Relaxed structures from a DFT study of these cases:
- a Si vacancy with added H near the interface of pseudomorphic Si0.75Ge0.25 on Si(001)
- a Si vacancy near the interface of pseudomorphic Si0.75Ge0.25 on Si(001)

They can include metastable forms and reference structures, such as a clean host or a free molecule. Learned potentials proposed many of the starting structures, and made any amorphous part.

A periodic cell (Ge30HSi209, charge -1, net moment 2 μB), relaxed in r2SCAN:
240
Lattice="12.174 0 0 0 12.174 0 0 0 32.9198" pbc="T T T"
Si 7.919 0.602 0.689
Si 11.568 1.856 0.694
Si 3.042 3.034 0.711
Si 6.685 4.289 0.691
Ge 10.348 5.477 0.715
Si 1.834 6.687 0.709
Si 5.474 7.929 0.707
Ge 9.126 9.138 0.714
Ge 0.633 10.312 0.691
Si 4.273 11.568 0.715
Ge 0.014 0.026 2.09
Si 3.66 1.217 2.083
Ge 7.311 2.445 2.086
Si 10.97 3.634 2.108
Si 2.408 4.852 2.064
Si 6.107 6.11 2.058
Si 9.752 7.311 2.121
Si 1.231 8.482 2.109
Si 4.858 9.74 2.09
Si 8.474 10.98 2.09
Ge 4.249 5.497 3.442
Si 7.912 6.712 3.442
Si 1.863 0.611 3.471
Si 5.47 1.799 3.466
Si 9.162 3.031 3.481
Si 0.603 4.276 3.464
Si 11.581 7.896 3.479
Si 3.04 9.136 3.469
Si 6.671 10.354 3.465
Ge 10.307 11.569 3.5
Si 6.085 0.003 4.845
Si 3.609 7.318 4.846
Si 7.293 8.517 4.797
Si 10.97 9.71 4.834
Si 2.463 10.974 4.83
Si 9.717 1.244 4.898
Ge 1.207 2.434 4.874
Ge 4.867 3.627 4.882
Ge 8.529 4.878 4.859
Si 0.001 6.078 4.861
Si 7.884 0.64 6.23
Si 1.818 6.682 6.231
Ge 5.476 7.883 6.211
Ge 9.132 9.081 6.211
Ge 0.616 10.367 6.229
Si 4.257 11.614 6.207
Si 11.53 1.826 6.276
Si 3.027 3.048 6.29
Si 6.703 4.252 6.27
Si 10.378 5.465 6.259
Si 12.166 0.027 7.649
Si 3.65 1.223 7.627
Si 7.297 2.438 7.629
Si 10.951 3.65 7.647
Si 2.422 4.876 7.631
Si 6.074 6.051 7.634
Si 9.715 7.248 7.628
Si 1.201 8.497 7.59
Ge 4.874 9.782 7.606
Ge 8.531 10.975 7.623
Si 1.824 0.629 8.997
Si 5.469 1.85 8.99
Si 9.118 3.03 9.007
Si 0.606 4.265 9.012
Si 4.253 5.442 8.998
Si 7.896 6.648 8.986
Ge 11.548 7.914 9.012
Ge 2.997 9.142 9.008
Si 6.701 10.35 9.008
Si 10.369 11.575 9.032
Ge 6.104 0.018 10.385
Si 9.724 1.211 10.38
Si 1.243 2.45 10.371
Si 4.854 3.64 10.392
Si 8.476 4.842 10.367
Si 0.015 6.074 10.396
Ge 3.646 7.265 10.416
Ge 7.303 8.502 10.389
Si 10.942 9.76 10.42
Si 2.364 10.984 10.38
Ge 10.31 5.505 11.748
Si 7.94 0.617 11.793
Ge 11.582 1.796 11.761
Si 3.034 3.049 11.775
Si 6.672 4.253 11.763
Si 1.797 6.671 11.804
Si 5.481 7.872 11.803
Si 9.127 9.157 11.79
Si 0.596 10.34 11.78
Ge 4.204 11.577 11.77
Si 7.303 2.44 13.127
Si 1.223 8.521 13.139
Si 3.595 1.231 13.166
Ge 10.948 3.659 13.193
Si 2.434 4.862 13.162
Si 6.071 6.059 13.167
Si 9.686 7.334 13.152
Ge 4.852 9.71 13.189
Si 8.521 10.967 13.169
Si 0 12.131 13.178
Si 1.814 0.559 14.544
Ge 5.463 1.824 14.538
Si 9.074 3.052 14.532
Si 0.638 4.263 14.545
Si 4.239 5.484 14.548
Si 7.884 6.697 14.527
Ge 11.539 7.94 14.527
Si 6.704 10.36 14.545
Si 10.35 11.547 14.54
Si 2.998 9.102 14.572
Ge 9.713 1.219 15.925
Ge 1.217 2.413 15.931
Si 4.852 3.677 15.928
Si 8.483 4.865 15.888
Si 3.609 7.293 15.94
Si 7.272 8.524 15.889
Si 2.399 10.921 15.939
Si 6.073 12.146 15.937
Ge 0.012 6.078 15.957
Si 10.944 9.762 15.95
Si 9.085 9.134 17.249
Si 7.878 0.584 17.318
Si 11.552 1.827 17.335
Si 3.06 3.057 17.313
Si 6.679 4.267 17.28
Si 10.292 5.431 17.261
Si 5.454 7.917 17.27
Si 4.236 11.548 17.284
Si 1.812 6.75 17.384
Si 0.597 10.297 17.351
Si 7.295 2.438 18.647
Si 6.049 6.087 18.64
Si 9.614 7.26 18.551
Si 3.653 1.214 18.65
Si 10.947 3.664 18.672
Si 2.415 4.876 18.666
Si 4.858 9.734 18.654
Si 8.53 10.938 18.666
Si 12.169 12.16 18.662
Si 1.114 8.5 18.821
H 10.778 7.635 19.388
Si 1.823 0.623 20.014
Si 5.478 1.826 20.013
Si 9.126 3.028 20.015
Si 0.579 4.348 20.038
Si 4.241 5.485 20.017
Si 7.868 6.682 19.999
Si 3.028 9.137 20.012
Si 6.696 10.337 20.009
Si 10.382 11.484 20.035
Si 0.013 6.279 21.294
Si 11.083 9.596 21.29
Si 9.757 1.183 21.354
Si 1.211 2.474 21.352
Si 4.878 3.661 21.369
Si 8.542 4.876 21.363
Si 3.665 7.323 21.381
Si 7.332 8.522 21.371
Si 2.45 10.97 21.377
Si 6.102 12.173 21.368
Si 7.934 0.6 22.723
Si 11.573 1.833 22.715
Si 3.043 3.059 22.722
Si 6.715 4.265 22.724
Si 10.405 5.528 22.668
Si 1.824 6.709 22.717
Si 5.502 7.919 22.729
Si 9.212 9.123 22.671
Si 0.612 10.348 22.713
Si 4.275 11.576 22.73
Si 0.015 0.005 24.076
Si 3.661 1.231 24.083
Si 7.321 2.433 24.079
Si 10.966 3.682 24.05
Si 2.444 4.888 24.081
Si 6.103 6.09 24.088
Si 9.754 7.307 24.069
Si 1.24 8.536 24.085
Si 4.886 9.746 24.087
Si 8.554 10.934 24.059
Si 1.835 0.619 25.442
Si 5.491 1.833 25.44
Si 9.15 3.055 25.429
Si 0.615 4.271 25.431
Si 4.273 5.482 25.444
Si 7.934 6.699 25.439
Si 11.578 7.92 25.434
Si 3.059 9.14 25.448
Si 6.722 10.349 25.433
Si 10.362 11.569 25.434
Si 6.101 0.001 26.796
Si 9.752 1.225 26.795
Si 1.226 2.448 26.8
Si 4.883 3.657 26.804
Si 8.533 4.87 26.801
Si 0.008 6.095 26.8
Si 3.666 7.31 26.803
Si 7.32 8.524 26.801
Si 10.969 9.744 26.8
Si 2.448 10.968 26.804
Si 7.923 0.616 28.159
Si 11.576 1.834 28.163
Si 3.055 3.052 28.163
Si 6.706 4.262 28.166
Si 10.357 5.479 28.163
Si 1.837 6.702 28.161
Si 5.492 7.915 28.16
Si 9.143 9.137 28.164
Si 0.621 10.354 28.161
Si 4.273 11.573 28.164
Si 0.013 0.006 29.522
Si 3.661 1.226 29.528
Si 7.309 2.434 29.529
Si 10.964 3.656 29.532
Si 2.445 4.878 29.524
Si 6.09 6.088 29.525
Si 9.742 7.305 29.521
Si 1.229 8.528 29.524
Si 4.882 9.74 29.519
Si 8.529 10.965 29.525
Si 1.835 0.613 30.89
Si 5.482 1.832 30.898
Si 9.133 3.043 30.891
Si 0.623 4.267 30.888
Si 4.264 5.484 30.896
Si 7.912 6.7 30.882
Si 11.571 7.911 30.875
Si 3.061 9.129 30.886
Si 6.7 10.354 30.885
Si 10.359 11.577 30.882
Si 8.501 4.869 32.238
Si 0.024 6.099 32.244
Si 7.281 8.519 32.241
Si 10.958 9.738 32.219
Si 2.477 10.963 32.239
Si 6.091 0 32.258
Si 9.748 1.22 32.259
Si 1.225 2.44 32.254
Si 4.862 3.657 32.263
Si 3.655 7.308 32.265

A periodic cell (Ge30HSi209, charge +1), relaxed in HSE06:
240
Lattice="12.174 0 0 0 12.174 0 0 0 32.9198" pbc="T T T"
Si 7.919 0.592 0.684
Si 11.571 1.848 0.689
Si 3.042 3.025 0.706
Si 6.683 4.281 0.685
Ge 10.347 5.468 0.711
Si 1.833 6.677 0.704
Si 5.471 7.918 0.702
Ge 9.123 9.129 0.713
Ge 0.634 10.301 0.689
Si 4.274 11.559 0.713
Ge 0.017 0.021 2.087
Si 3.663 1.211 2.078
Ge 7.314 2.439 2.08
Si 10.974 3.627 2.103
Si 2.409 4.845 2.057
Si 6.109 6.105 2.051
Si 9.755 7.304 2.119
Si 1.235 8.472 2.107
Si 4.859 9.733 2.085
Si 8.473 10.975 2.087
Ge 4.25 5.498 3.436
Si 7.913 6.711 3.435
Si 1.868 0.612 3.467
Si 5.471 1.797 3.46
Si 9.167 3.029 3.476
Si 0.605 4.277 3.458
Si 11.584 7.894 3.476
Si 3.042 9.137 3.465
Si 6.67 10.354 3.46
Ge 10.307 11.57 3.498
Si 6.089 0.006 4.839
Si 3.612 7.323 4.841
Si 7.296 8.519 4.788
Si 10.976 9.711 4.829
Si 2.47 10.978 4.824
Si 9.72 1.248 4.897
Ge 1.21 2.438 4.871
Ge 4.87 3.628 4.877
Ge 8.534 4.881 4.853
Si 0.007 6.08 4.857
Si 7.885 0.65 6.225
Si 1.823 6.69 6.225
Ge 5.48 7.892 6.206
Ge 9.134 9.086 6.203
Ge 0.621 10.378 6.224
Si 4.262 11.627 6.201
Si 11.531 1.835 6.275
Si 3.029 3.058 6.287
Si 6.707 4.26 6.264
Si 10.383 5.472 6.253
Si 12.173 0.04 7.647
Si 3.655 1.236 7.622
Si 7.301 2.449 7.623
Si 10.954 3.662 7.644
Si 2.428 4.889 7.626
Si 6.078 6.06 7.627
Si 9.72 7.255 7.621
Si 1.209 8.508 7.583
Ge 4.884 9.799 7.601
Ge 8.54 10.986 7.615
Si 1.832 0.647 8.992
Si 5.473 1.871 8.983
Si 9.119 3.047 9.001
Si 0.611 4.283 9.001
Si 4.26 5.457 8.992
Si 7.9 6.66 8.977
Ge 11.552 7.931 9.004
Ge 3.005 9.159 9.002
Si 6.71 10.373 9.008
Si 10.374 11.592 9.028
Ge 6.116 0.05 10.385
Si 9.726 1.231 10.37
Si 1.252 2.474 10.358
Si 4.864 3.662 10.388
Si 8.475 4.861 10.362
Si 0.024 6.093 10.386
Ge 3.658 7.283 10.411
Ge 7.312 8.517 10.38
Si 10.95 9.779 10.414
Si 2.372 11.004 10.374
Ge 11.587 1.821 11.741
Ge 10.313 5.532 11.734
Si 7.947 0.663 11.797
Si 3.041 3.078 11.761
Si 6.677 4.282 11.768
Si 1.806 6.692 11.793
Si 5.496 7.889 11.804
Si 9.131 9.185 11.78
Si 0.604 10.363 11.769
Ge 4.214 11.6 11.767
Si 3.604 1.265 13.15
Si 7.323 2.492 13.147
Si 9.689 7.362 13.141
Si 1.234 8.544 13.122
Si 8.517 10.998 13.148
Ge 10.951 3.684 13.175
Si 2.447 4.888 13.151
Si 6.081 6.086 13.182
Ge 4.871 9.729 13.188
Si 0.006 12.16 13.155
Si 1.817 0.598 14.517
Ge 5.467 1.86 14.528
Si 0.648 4.277 14.515
Si 7.904 6.73 14.539
Ge 11.547 7.972 14.508
Si 10.34 11.599 14.497
Si 9.1 3.124 14.562
Si 4.241 5.506 14.554
Si 3.005 9.121 14.562
Si 6.723 10.388 14.553
Si 6.066 0.002 15.921
Ge 9.709 1.253 15.909
Ge 1.233 2.446 15.916
Si 4.875 3.71 15.931
Si 8.53 4.95 15.948
Ge 0.018 6.093 15.917
Si 3.623 7.327 15.946
Si 7.29 8.546 15.901
Si 10.923 9.816 15.89
Si 2.425 10.963 15.896
Si 7.858 0.633 17.292
Si 11.55 1.879 17.303
Si 3.078 3.08 17.304
Si 6.709 4.305 17.288
Si 5.472 7.936 17.28
Si 9.118 9.193 17.26
Si 0.561 10.414 17.256
Si 4.232 11.571 17.275
Si 10.372 5.545 17.355
Si 1.797 6.728 17.365
Si 12.159 0.05 18.638
Si 3.655 1.23 18.645
Si 7.295 2.466 18.645
Si 6.135 6.13 18.646
Si 9.805 7.453 18.648
Si 1.105 8.608 18.633
Si 4.806 9.736 18.637
Si 8.462 10.983 18.632
Si 10.961 3.688 18.678
Si 2.46 4.889 18.68
Si 1.831 0.596 20.001
Si 5.481 1.83 20.009
Si 9.13 3.047 20.008
Si 0.646 4.213 20.03
Si 4.307 5.49 20.02
Si 7.998 6.739 20.021
Si 2.962 9.107 20.026
Si 6.651 10.338 20.006
Si 10.317 11.586 19.958
H 11.846 7.099 20.618
Si 10.946 9.752 21.246
Si 9.734 1.22 21.371
Si 1.238 2.396 21.382
Si 4.88 3.649 21.374
Si 8.541 4.873 21.37
Si 3.642 7.29 21.373
Si 7.288 8.522 21.366
Si 2.445 10.955 21.366
Si 6.084 12.172 21.364
Si 0.052 5.951 21.474
Si 7.918 0.586 22.72
Si 11.573 1.792 22.724
Si 3.06 3.025 22.735
Si 6.71 4.253 22.725
Si 5.472 7.9 22.729
Si 9.166 9.075 22.664
Si 0.609 10.275 22.662
Si 4.27 11.554 22.73
Si 10.352 5.415 22.77
Si 1.866 6.647 22.776
Si 3.662 1.198 24.09
Si 7.315 2.417 24.083
Si 10.962 3.597 24.117
Si 2.463 4.828 24.123
Si 6.091 6.072 24.086
Si 9.758 7.277 24.079
Si 1.22 8.491 24.081
Si 4.876 9.726 24.084
Si 8.558 10.927 24.053
Si 12.162 12.119 24.054
Si 1.825 0.569 25.423
Si 5.491 1.805 25.445
Si 7.923 6.679 25.439
Si 11.573 7.89 25.449
Si 3.047 9.117 25.44
Si 6.72 10.316 25.424
Si 10.357 11.531 25.441
Si 9.132 3.004 25.462
Si 0.618 4.23 25.459
Si 4.284 5.451 25.465
Si 9.745 1.183 26.815
Si 1.22 2.396 26.802
Si 4.888 3.624 26.815
Si 8.528 4.848 26.803
Si 0.006 6.063 26.811
Si 3.656 7.287 26.8
Si 7.316 8.501 26.803
Si 10.965 9.714 26.81
Si 2.442 10.938 26.803
Si 6.108 12.147 26.792
Si 7.917 0.581 28.17
Si 11.573 1.803 28.171
Si 3.052 3.016 28.16
Si 6.706 4.239 28.173
Si 10.35 5.455 28.167
Si 1.834 6.68 28.164
Si 5.484 7.895 28.157
Si 9.137 9.113 28.169
Si 0.619 10.33 28.165
Si 4.274 11.546 28.156
Si 3.666 1.199 29.526
Si 7.311 2.412 29.531
Si 10.963 3.633 29.532
Si 2.442 4.85 29.517
Si 6.084 6.069 29.522
Si 9.739 7.282 29.523
Si 1.228 8.507 29.526
Si 4.88 9.72 29.516
Si 8.527 10.938 29.534
Si 0.013 12.155 29.529
Si 1.838 0.594 30.888
Si 5.482 1.814 30.897
Si 9.133 3.024 30.891
Si 0.622 4.25 30.885
Si 4.26 5.465 30.89
Si 7.905 6.684 30.88
Si 11.569 7.894 30.874
Si 3.06 9.113 30.883
Si 6.695 10.335 30.887
Si 10.358 11.559 30.885
Si 1.228 2.425 32.248
Si 8.499 4.854 32.233
Si 0.025 6.085 32.24
Si 7.278 8.503 32.24
Si 10.958 9.722 32.218
Si 2.481 10.948 32.237
Si 9.75 1.206 32.258
Si 4.862 3.643 32.258
Si 3.654 7.291 32.26
Si 6.092 12.16 32.256

A periodic cell (Ge30HSi209, net moment 1 μB), relaxed in HSE06:
240
Lattice="12.174 0 0 0 12.174 0 0 0 32.9198" pbc="T T T"
Si 7.913 0.591 0.679
Si 11.565 1.847 0.686
Si 3.037 3.023 0.702
Si 6.677 4.28 0.678
Ge 10.341 5.467 0.706
Si 1.827 6.675 0.699
Si 5.463 7.915 0.695
Ge 9.116 9.127 0.707
Ge 0.628 10.299 0.685
Si 4.268 11.557 0.708
Si 6.108 6.105 2.047
Ge 0.016 0.021 2.085
Si 3.662 1.211 2.075
Ge 7.312 2.44 2.077
Si 10.972 3.628 2.101
Si 2.409 4.845 2.054
Si 9.753 7.305 2.116
Si 1.234 8.472 2.104
Si 4.857 9.732 2.081
Si 8.471 10.976 2.084
Ge 4.25 5.5 3.436
Si 7.911 6.713 3.433
Si 1.868 0.613 3.467
Si 5.47 1.798 3.459
Si 9.166 3.031 3.475
Si 0.605 4.278 3.457
Si 11.583 7.895 3.475
Si 3.041 9.139 3.465
Si 6.669 10.355 3.459
Ge 10.306 11.571 3.497
Si 6.092 0.009 4.841
Si 3.617 7.327 4.844
Si 7.3 8.523 4.789
Si 10.98 9.714 4.83
Si 2.474 10.981 4.827
Si 9.723 1.251 4.898
Ge 1.215 2.441 4.872
Ge 4.874 3.631 4.879
Ge 8.537 4.885 4.854
Si 0.011 6.083 4.858
Si 7.889 0.655 6.229
Si 1.828 6.694 6.229
Ge 5.486 7.9 6.212
Ge 9.139 9.091 6.206
Ge 0.626 10.381 6.229
Si 4.266 11.631 6.207
Si 11.537 1.838 6.277
Si 3.034 3.062 6.292
Si 6.712 4.265 6.268
Si 10.388 5.476 6.254
Si 3.664 1.242 7.631
Si 7.309 2.456 7.63
Si 10.964 3.666 7.645
Si 2.437 4.894 7.632
Si 6.088 6.068 7.632
Si 9.73 7.261 7.624
Si 1.219 8.513 7.59
Ge 4.894 9.808 7.613
Ge 8.549 10.993 7.622
Si 0.007 0.045 7.653
Si 1.841 0.653 9.002
Si 5.482 1.881 8.995
Si 9.132 3.053 9.005
Si 0.619 4.289 9.007
Si 4.271 5.466 8.999
Si 7.912 6.669 8.982
Ge 11.562 7.937 9.01
Ge 3.016 9.164 9.014
Si 6.724 10.386 9.022
Si 10.384 11.599 9.037
Ge 6.136 0.067 10.404
Si 9.74 1.241 10.382
Si 1.26 2.482 10.368
Si 4.877 3.674 10.399
Si 8.496 4.869 10.364
Si 0.036 6.1 10.394
Ge 3.674 7.29 10.426
Ge 7.329 8.527 10.39
Si 10.964 9.786 10.423
Si 2.388 11.011 10.387
Ge 10.328 5.543 11.747
Si 7.97 0.683 11.825
Ge 11.597 1.832 11.761
Si 3.046 3.095 11.769
Si 6.702 4.289 11.77
Si 1.817 6.701 11.807
Si 5.518 7.897 11.816
Si 9.149 9.193 11.795
Si 0.617 10.37 11.782
Ge 4.233 11.607 11.78
Si 3.619 1.283 13.149
Si 1.248 8.553 13.138
Si 7.356 2.522 13.178
Ge 10.967 3.7 13.198
Si 2.452 4.901 13.173
Si 6.122 6.089 13.185
Si 9.711 7.372 13.16
Ge 4.897 9.738 13.204
Si 8.54 11.008 13.166
Si 0.02 12.167 13.172
Si 1.839 0.613 14.519
Ge 5.483 1.873 14.528
Si 4.28 5.506 14.537
Ge 11.564 7.984 14.534
Si 10.36 11.601 14.527
Si 9.126 3.176 14.615
Si 0.648 4.303 14.554
Si 7.933 6.739 14.564
Si 3.029 9.129 14.567
Si 6.752 10.389 14.573
Si 6.076 0.015 15.918
Ge 9.724 1.271 15.921
Ge 1.242 2.452 15.929
Si 4.897 3.719 15.935
Si 3.679 7.318 15.918
Si 7.337 8.555 15.933
Si 10.942 9.818 15.934
Si 2.439 10.977 15.895
Si 8.59 5.016 16.036
Ge 0.023 6.121 15.976
Si 7.855 0.664 17.286
Si 11.557 1.889 17.324
Si 3.097 3.079 17.307
Si 6.724 4.328 17.298
Si 1.884 6.727 17.325
Si 5.501 7.942 17.274
Si 9.141 9.2 17.321
Si 0.607 10.408 17.264
Si 4.252 11.574 17.272
Si 10.403 5.689 17.509
Si 12.157 0.034 18.648
Si 3.66 1.224 18.644
Si 1.253 8.588 18.591
Si 4.863 9.748 18.634
Si 8.465 11.027 18.62
Si 7.295 2.483 18.65
Si 10.962 3.717 18.692
Si 2.47 4.885 18.676
Si 6.127 6.139 18.658
Si 9.867 7.651 18.946
Si 1.833 0.578 19.996
Si 5.48 1.828 20.009
Si 9.133 3.042 20.014
Si 0.66 4.196 20.029
Si 4.304 5.485 20.023
Si 7.954 6.754 20.04
Si 3.043 9.113 19.997
Si 6.68 10.348 20.005
Si 10.313 11.545 19.962
H 11.939 7.089 20.563
Si 10.788 9.489 21.015
Si 2.404 10.911 21.345
Si 9.723 1.189 21.357
Si 1.235 2.374 21.378
Si 4.873 3.642 21.375
Si 8.523 4.874 21.366
Si 3.634 7.284 21.369
Si 7.235 8.518 21.394
Si 6.061 12.162 21.362
Si 0.065 5.94 21.457
Si 0.49 10.163 22.514
Si 7.898 0.58 22.716
Si 11.556 1.77 22.711
Si 3.051 3.009 22.732
Si 6.7 4.247 22.726
Si 10.345 5.425 22.744
Si 5.433 7.894 22.745
Si 9.119 9.083 22.66
Si 4.229 11.534 22.716
Si 1.86 6.632 22.77
Si 1.183 8.486 24.038
Si 8.526 10.915 24.048
Si 12.128 12.036 23.969
Si 3.642 1.178 24.082
Si 7.299 2.408 24.079
Si 10.951 3.592 24.092
Si 2.454 4.814 24.115
Si 6.076 6.065 24.087
Si 9.732 7.278 24.062
Si 4.843 9.723 24.089
Si 1.781 0.528 25.373
Si 5.472 1.792 25.438
Si 9.122 3.002 25.448
Si 0.601 4.22 25.444
Si 7.911 6.672 25.433
Si 11.553 7.881 25.428
Si 3.004 9.113 25.419
Si 6.695 10.313 25.421
Si 10.341 11.52 25.416
Si 4.269 5.441 25.461
Si 9.738 1.174 26.794
Si 1.197 2.368 26.767
Si 4.871 3.612 26.808
Si 8.515 4.84 26.795
Si 12.163 6.056 26.794
Si 3.631 7.284 26.782
Si 7.299 8.495 26.794
Si 10.948 9.706 26.792
Si 2.416 10.93 26.788
Si 6.089 12.139 26.79
Si 3.028 2.997 28.138
Si 5.463 7.89 28.142
Si 4.251 11.54 28.145
Si 7.908 0.576 28.156
Si 11.559 1.795 28.157
Si 6.693 4.23 28.164
Si 10.338 5.45 28.157
Si 1.816 6.672 28.152
Si 9.123 9.108 28.158
Si 0.598 10.323 28.155
Si 3.65 1.192 29.516
Si 7.303 2.405 29.522
Si 10.953 3.627 29.521
Si 2.426 4.837 29.5
Si 6.069 6.064 29.509
Si 9.727 7.279 29.514
Si 1.214 8.501 29.516
Si 4.864 9.714 29.505
Si 8.518 10.934 29.524
Si -0.001 12.15 29.52
Si 1.826 0.589 30.882
Si 5.472 1.808 30.886
Si 9.124 3.02 30.883
Si 0.612 4.245 30.877
Si 4.246 5.456 30.876
Si 7.893 6.681 30.869
Si 11.557 7.89 30.867
Si 3.048 9.107 30.875
Si 6.683 10.332 30.875
Si 10.347 11.556 30.879
Si 1.221 2.422 32.243
Si 4.855 3.638 32.249
Si 8.492 4.853 32.224
Si 0.018 6.082 32.233
Si 3.645 7.285 32.25
Si 7.269 8.501 32.231
Si 10.951 9.72 32.213
Si 2.474 10.944 32.231
Si 6.085 12.156 32.248
Si 9.744 1.204 32.254
